Simulation summary

Co2HfSi2 (I4/mmm) (-4.5% biaxial strain in the (001) plane) was studied in RPBE+SOC, where its DOS within ~0.2 eV of EF equals 0.477 states/eV per atom. monoclinic WTa5Cr2N8 (C2/m) was studied in MACE-MPA-0 (machine-learned potential) (remark: without LO-TO splitting), where its ω_max(Γ) equals 592 cm-1.